We ran PBE0-D3(BJ) on the gas-phase reaction WO2(NEt2)2 → WO2(NEt2) + NEt2 and found that its W-N distance to the leaving ligand in the reactant is 1.934 Å, its total Wiberg-Mayer bond order to the leaving ligand is 0.95, its relaxed force constant of the bond that breaks is 412 N/m, its Bader charge on the leaving ligand in the reactant is -0.41 e and its electronic dissociation energy to unrelaxed fragments is 406 kJ/mol.